DFT results

low-density amorphous structure of InGaZnO4 at 4.75 grams per cubic centimetre, Zn atom (bonded to 4 O; 3.30 Å from the defect) at an O vacancy holding one H (charge -1; as H on metal; the missing O was bonded to 2 In and 1 Ga; nearest metals Ga at 1.9 Å, In at 2.0 Å, In at 2.2 Å, Zn at 3.3 Å and Zn at 3.4 Å) by r2SCAN meta-GGA (remark: such values missed their lab check; a learned potential made the glass; the structure isn't a minimum in HSE06; metals trap two of the electrons, and in HSE06 such forms are almost never as stable as charge +1) → ⁶⁷Zn quadrupolar coupling constant C_Q 40.1 MHz, quadrupolar asymmetry parameter η_Q 0.82
otherwise hydrogen-terminated Si(110) surface, band of the antisymmetric deformation of SiH3 bonded to Si (2 modes per cell) at the reacting site before the step SiH3* → SiH* + H2(g) (at two bonded surface atoms (Si-SiH3 and Si-H)), lateral cell size 1.3 nm² by r2SCAN+rVV10 → harmonic vibrational frequency of the band's lowest mode 935 cm⁻¹, maximum harmonic wavenumber among the band's modes 944 cm⁻¹
third intermediate in the aqueous cleavage of the Si-N bond of Si(NH2)2F-NHSiH3 (a cluster model of silicon nitride) by HCl, 3 further explicit waters, etchant at 1 mol/L, its parts already together, associative path; at this point: adduct by ωB97M-V/SMD//B3LYP-D4 → Wiberg bond order between the central Si and the leaving N 0.47, IAO partial charge of the central Si 1.83 e, IAO atomic charge on the departing N atom -0.95 e, Wiberg index of the Si–O bond just formed 0.75
SiO2(101) (α-cristobalite, single SiOH: 4.9 nm⁻²), O atom (in Cl3HMoO; bonded to H and Mo; accepting an H bond from O, donating an H bond to O) of the adsorbed product of the step O-MoCl4* + H2O → O-MoCl3(OH)* + HCl (earlier: MoCl5 binds at O-H and loses Cl as HCl), at a coverage of 0.61/nm² by r2SCAN ΔSCF on r2SCAN+rVV10 geometries (remark: not checked against measurements; the product may have lower forms) → O 1s BE shift from O with 2 bonded H neighbors in H2O vapor -2.11 eV, O 1s XPS shift due to initial-state effects, relative to O with 2 bonded H neighbors in H2O vapor 1.46 eV, electronic relaxation part of the oxygen 1s XPS shift, referenced to O attached to 2 H in H2O vapour -3.57 eV
amorphous multicomponent oxide with In, Ga and Zn cations in a mole ratio of 3:1:2, O atom (bonded to 2 In and 2 Zn; 3.85 Å from the defect) at interstitial H (charge -1; as H on metal; nearest metals In at 1.8 Å, In at 2.0 Å, In at 2.8 Å, In at 3.0 Å and In at 3.4 Å) by r2SCAN meta-GGA (remark: not checked against measurements; a learned potential made the glass; usually not the lowest form at this charge; includes a lasting rearrangement of the glass; without the cell's charged background, about 0.2 eV higher per unit of positive charge; with the core hole its sign may differ) → initial-state O 1s binding energy relative to the average for oxygen in the defect-free film 0.04 eV, initial-state O 1s core-level binding energy shift relative to the same atom in the defect-free structure 0.16 eV
Si4O5N2 film on the Si(001) substrate, N atom (bonded to 1 B at 1.53 Å and 2 Si at 1.70 to 1.72 Å; bonded to the added B; 2.1 Å into the amorphous Si4O5N2 from the interface) at a Si dangling bond (backed by two N and one O) with B in place of the Si (charge 0; 1.6 Å into the amorphous Si4O5N2 from the interface) in a stack by PBEsol ΔSCF on HSE06 geometries (remark: atoms' shifts narrowly missed their lab check; one small model of the interface) → N 1s binding energy shift with respect to the same atom without the defect -0.05 eV, initial-state part of the defect-induced N 1s BE shift (same atom, with vs. without the defect) -0.05 eV, core-hole screening contribution to the N 1s shift with respect to the same atom in the absence of the defect 0.00 eV
4H-SiC (P63mc), Si on C's site next to interstitial N, 4H polytype, charge +1, on the C site with 4 Si at 1.88 to 1.90 Å, atom: Si with 1 N at 1.68 Å, 1 C at 2.08 Å and 3 Si at 2.11 to 2.29 Å, part of the defect by PBEsol ΔSCF on r2SCAN geometries (remark: such values missed their lab check; the frozen core may make Si's shifts 10 to 20% too large) → Si 2p core-level shift with respect to the site-averaged pristine bulk value -0.42 eV
monoclinic (P21/c) Hf0.5Zr0.5O2 with Sr on 9.38% of the cation sites and compensating vacancies on 4.69% of the O sites, stress-free, one quasi-random Zr15Hf14Sr3O61 cell by r2SCAN meta-GGA (remark: not checked against measurements) → shortest axis of the pseudocubic unit cell 5.176 angstrom, middle pseudocubic lattice parameter 5.219 angstrom, largest of the three pseudocubic cell lengths 5.333 angstrom
gas-phase ion-pair formation e⁻ + Al(iBu)3 → Al(iBu)2⁻ + iBu⁺ (rearranged) + e⁻ by r2SCAN-D4//ωB97X-D3(BJ) (remark: not checked against measurements) → minimum energy thermochemically required for the reaction at 0 K 8.62 eV
decomposition step of surface-bound cyclic CH(O)CHCHCHCHCH to cyclic CCH(O)CHCHCHCH plus adsorbed H on Mo(111) by RPBE//rev-vdW-DF2 (remark: not checked against measurements) → energy of reaction with all species adsorbed separately -0.17 eV
gaseous CHCl=CHCl, name: (Z)-1,2-dichloroethylene by ωB97M-V//ωB97X-D3(BJ) → Cl(3p) character of the hole left by vertical ionisation 49 %, C(2p) character of the hole left by vertical ionisation 48 %, RMS radius of the vertically ionized orbital 1.8 angstrom
RuCl⁺ + CO + 2e⁻ channel in electron ionization of gas-phase RuCl(CO) by CCSD(T)//ωB97X-D3(BJ) (remark: not checked against measurements; a ground state's spin is unsure) → minimum energy thermochemically required for the reaction at 0 K 10.04 eV
clean (-111) face of ZrO2 in the monoclinic phase, surface O atom (bonded to O and 3 Zr; 2.5 Å below the adsorbate-free surface's top heavy atom; O-O 1.48 Å, O-Zr 2.20 to 2.68 Å) beside reacted F2 (split into 2 × F (on Zr)), at a coverage of 0.75/nm² by r2SCAN ΔSCF on r2SCAN+rVV10 geometries (remark: its lab check passed, but had no case like this; other products may be lower; less sure, as electrons probably drifted into a level that the hole pulls down) → O 1s binding energy (referenced to the vacuum level of the adsorbate-free surface, calibrated to one measured line) 537.34 eV, ΔE_B(O 1s) relative to the substrate line 2.19 eV, final-state contribution to the O 1s core-level shift relative to the substrate peak 0.26 eV
α-Ga2O3 (R-3c), Mg on Ga's site, charge -1 by r2SCAN meta-GGA → Mg self-force constant along the softest principal axis 11.3 eV/Å², intermediate principal value of the onsite force-constant tensor Φ_ii of the magnesium atom 13.9 eV/Å², on-site force constant of Mg along the stiffest direction 13.9 eV/Å²
the aqueous cleavage of the Sn-O bond of Sn(OH)3-OSi(OH)3 (a cluster model of a silicate of Sn) by HF2⁻, 3 further explicit waters, etchant at 1 mol/L, a path on which the metal first binds the new group by ωB97M-V/SMD//B3LYP-D4 (remark: this method missed its lab check; includes the metal's uptake of water; the metal may hold too few waters; forms with a further bridge, which can be much lower, were left out) → Gibbs free energy of the reactant complex relative to the separated reactants at 25 °C -50.5 kJ/mol, activation free energy from the separated reactants to the first transition state (Sn–F bond formation) at 25 °C -14.9 kJ/mol, relative Gibbs energy of intermediate 1 (bond intact, new group other than H2O on the metal center, 25 °C, separated reactants = 0) -81.5 kJ/mol, Gibbs free energy change ΔG on going from the separated reactants to the second TS (Sn–F bond formation) at 25 °C -33.2 kJ/mol, ΔG(separated reactants → Int2) at 25 °C, with the bond still intact and a new ligand other than water on the metal -100.7 kJ/mol, TS3 Gibbs energy vs. free reactants (2 H transfers, 25 °C) -70.3 kJ/mol
free pair of neutral phosphorus and molybdenum atoms, collision: head-on, energy: CM frame, electronic state: lowest found by scalar-relativistic CCSD(T) (remark: not checked against measurements; less sure, as one determinant describes the pair poorly) → distance of closest approach r_0 at E = 100 eV 1.019 angstrom
reaction C2H5* → C2H4* + H* on Si-terminated ZrSi2(021) (axes c < a < b) by rev-vdW-DF2 → transition-state C–H bond length for the bond being broken 1.75 angstrom, TS imaginary mode frequency with a frozen slab (absolute value) 527 cm⁻¹, transition-state net Bader charge of the adsorbate -1.31 e, zero-point energy contribution to the forward activation barrier -0.19 eV
gaseous Hf(MeCp)(OH)3 by PBE0-D3(BJ) → dipole moment 1.26 D, orbital energy of the HOMO -6.86 eV, calculated H-L gap 6.54 eV, ZPE 392.3 kJ/mol, S°(298 K) 486 J/(mol K), harmonic frequency of the mode with the highest IR intensity 366 cm⁻¹
rutile cell of 8 TiO2 formula units in which 2 Ga and 1 Mo occupy Ti sites, lowest-energy configuration found, zero stress, space group Imm2 by DD-PBE0 on r2SCAN+rVV10 geometries (remark: not checked against measurements) → calculated band-gap energy 2.97 eV
Os (P63/mmc), free-standing 1 nm diameter [0001] nanowire, 24 atoms per repeat by PBEsol on rescaled r2SCAN geometries (remark: not checked against measurements) → energy ΔE above the bulk crystalline phase (T = 0 K) 1.537 eV per atom, excess energy normalized by the nominal surface area at 0 K 4.40 J/m²
single Cu interstitial in borosilicate glass containing four B per 15 Si atoms, q = 0, mean over supercells by DD-PBE0 on r2SCAN geometries (remark: not checked against measurements; the glass is a bond-switching model) → migration energy barrier to a distance of 10 Å, referenced to the lowest site 0.43 eV
Y-alloyed AlN in the layered hexagonal phase (layers held flat, 8.33% Y on cation sites, ordered in full columns along c), relaxed lattice, Al44Y4N48 simulation cell by DFT (PBEsol) (remark: not checked against measurements) → a-axis lattice parameter 3.340 angstrom, c lattice parameter 4.312 angstrom
Mg and V co-doped wurtzite AlN (16.7% and 8.33% of cation sites, respectively), fully relaxed Al36Mg8V4N48 supercell, one special quasi-random structure by DFT (PBEsol) (remark: the same calculation in r2SCAN+rVV10 missed its lab check) → square of the thickness-mode electromechanical coupling factor k_t 9.3 %
V segregant at the coincidence interface between Cu(111) and β-Si3N4(0001), one solute per 0.50 nm² of interface, lattice-matched at 9:1 surface cells with a 0° twist, mismatch strain of -0.3% and -0.3% taken up by Si3N4 by DFT (PBEsol) (remark: the same calculation in r2SCAN missed its lab check; an idealized interface, with no sites tried inside the Si3N4; the fracture surfaces are metastable; the conductor would break within itself first; includes a transfer of charge that parted faces wouldn't have) → Rice-Wang strengthening energy per solute atom (positive = strengthening, negative = embrittling), solute remaining on the Si3N4 surface -0.72 eV